Simulation summary

We ran DFT (LDA) on GeSe (P63/mmc) (remark: doubtful: it includes the strain energy of another functional's geometry) and found that its total energy with respect to the NaCl-type structure is 81.47 meV/atom.

We ran DFT (r2SCAN) on SOD-MgO (remark: doubtful: it includes the strain energy of another functional's geometry) and found that its total energy with respect to the NaCl-type structure is 203.1 meV/atom.

We ran DFT (PBE) on GeS (P63/mmc, #194) (remark: doubtful: it includes the strain energy of another functional's geometry) and found that its total energy with respect to the NaCl-type structure is 84.90 meV/atom.

We ran AM05 on rock-salt AgCl (Fm-3m, #225) (relaxed from P21/m) (remark: doubtful: it includes the strain energy of another functional's geometry) and found that its total energy with respect to the NaCl-type structure is 0.03 meV/atom.

We ran DFT (r2SCAN) on GeTe (F-43m, #216) (remark: doubtful: it includes the strain energy of another functional's geometry) and found that its total energy with respect to the NaCl-type structure is 266.7 meV/atom.

When CsCl-type LiCl is calculated with r2SCAN+D4, the total energy with respect to the NaCl-type structure is 306.4 meV/atom.